We ran r²SCAN on wolframite-type indium orthovanadate ((001) plane strained biaxially by +3%) and found that its lowest zone-center optical phonon frequency (negative if imaginary) is 79.30 cm-1, its mean high-frequency relative permittivity is 6.059 and its n_∞ (orientational average) is 2.461.
When CdAl₄As₄Te (R3m) is calculated with r²SCAN, the lowest zone-center optical phonon frequency (negative if imaginary) is 30.51 cm-1.
We ran rigid-ion Morse (force field) on ZnSc2O4 (Fd-3m) and found that its lowest zone-center optical phonon frequency (negative if imaginary) is 177.5 cm-1.
We ran GGA-PBEsol on Zr6PdSi2 (P-62m) and found that its lowest zone-center optical phonon frequency (negative if imaginary) is 109.4 cm-1, its phonon-limited basal-plane resistivity at room temperature is 113.4 uOhm cm, its c-axis electron-phonon resistivity at room temperature is 38.19 uOhm cm, its electron-phonon coupling parameter is 0.570 and its average distance an electron travels between collisions at room temperature is 2.439 nm.
When Sn₃SeS₅ (R3) is calculated with HSE06+D3(BJ), the lowest zone-center optical phonon frequency (negative if imaginary) is 72.79 cm-1.
We ran r²SCAN on Au2GaAlSe4 (I-42m) and found that its lowest zone-center optical phonon frequency (negative if imaginary) is -38.97 cm-1.
We ran r²SCAN on Ba2NF (R-3m) (+2.4% biaxial strain in the (0001) plane) and found that its lowest zone-center optical phonon frequency (negative if imaginary) is 36.39 cm-1.
When NaLaVO4 (P4/nmm) is calculated with PET-OMat-S (machine-learned potential) (remark: not the ground state), the lowest zone-center optical phonon frequency (negative if imaginary) is 61.42 cm-1.
We ran PET-OMAD-S (machine-learned potential) on LiNbS₃ (Amm2) and found that its lowest zone-center optical phonon frequency (negative if imaginary) is -130.2 cm-1.
We ran GGA-PBEsol on Sn₂Si₇C (R3m) ((0001) plane strained biaxially by +0.75%) and found that its lowest zone-center optical phonon frequency (negative if imaginary) is 47.48 cm-1.
We ran LDA on Mg₂AsN₃ (Cmc2₁) and found that its lowest zone-center optical phonon frequency (negative if imaginary) is 183.0 cm-1.
When Ba4S3O (C2/m) is calculated with r²SCAN, the lowest zone-center optical phonon frequency (negative if imaginary) is -50.76 cm-1, the mean high-frequency relative permittivity is 4.535 and the n_∞ (orientational average) is 2.130.
When Mg₂ScTaO₆ (R3) ((0001) plane strained biaxially by -0.75%) is calculated with r²SCAN, the lowest zone-center optical phonon frequency (negative if imaginary) is 197.8 cm-1, the mean high-frequency relative permittivity is 3.998, the n_∞ (orientational average) is 2.000 and the double refraction (n_e − n_o) is -0.022.
When In3Al2N5 (R3m) is calculated with GGA-PBEsol, the lowest zone-center optical phonon frequency (negative if imaginary) is 56.09 cm-1, the average lattice thermal conductivity at room temperature is 46.71 W/(m·K), the κ_L perpendicular to c at room temperature is 59.19 W/(m·K) and the mean phonon thermal conductivity κ_ph at room temperature, excluding phonon-isotope scattering is 46.99 W/(m·K).
When ScZrSi₂Sb₂ (P4mm) is calculated with GGA-PBEsol, the lowest zone-center optical phonon frequency (negative if imaginary) is 100.7 cm-1.
We ran rVV10 on 4Hb-tantalum disulphide and found that its lowest zone-center optical phonon frequency (negative if imaginary) is 18.79 cm-1.
We ran GGA-PBEsol on LaNbSe4 (P2/c) and found that its lowest zone-center optical phonon frequency (negative if imaginary) is 34.58 cm-1.
When LiMgLaPd2 (I-4m2) (+1.6% uniaxial strain along [100]) is calculated with GGA-PBEsol, the lowest zone-center optical phonon frequency (negative if imaginary) is 79.16 cm-1.
When Cu3CdZn2Te6 (P3m1) is calculated with MACE-MPA-0 (machine-learned potential), the lowest zone-center optical phonon frequency (negative if imaginary) is 19.41 cm-1.
When Rb₃NbSeTe₃ (R3m) ((0001) plane strained biaxially by +1.2%) is calculated with GGA-PBEsol, the lowest zone-center optical phonon frequency (negative if imaginary) is 34.19 cm-1.
When Ti₆In₂N (P4/mmm) is calculated with MACE-MPA-0 (machine-learned potential), the lowest zone-center optical phonon frequency (negative if imaginary) is 103.4 cm-1.
When InBSb2 (P-4m2) (-2% uniaxial strain along [100]) is calculated with GGA-PBEsol, the lowest zone-center optical phonon frequency (negative if imaginary) is 21.82 cm-1.
We ran MACE-MPA-0 (machine-learned potential) on Cs2ZnF5 (P4/mmm) (-2% biaxial strain in the (001) plane) and found that its lowest zone-center optical phonon frequency (negative if imaginary) is -44.53 cm-1.
When MgScTiCSn (Pmmm) (uniaxially strained by +2.25% along [010]) is calculated with GGA-PBEsol, the lowest zone-center optical phonon frequency (negative if imaginary) is 122.8 cm-1.